[r²SCAN] Ni at the Σ13 (510)[001] symmetric tilt grain boundary in bcc Mo, one solute atom per 0.76 nm² (remark: only its sign was checked against measurements): effect of solute on work of separation, per solute atom, Rice-Wang (positive = cohesion-enhancing, negative = embrittling), without solute rearrangement to other surface sites = 0.19 eV, ΔW_sep per unit area, no solute redistribution after cleavage = 0.04 J/m²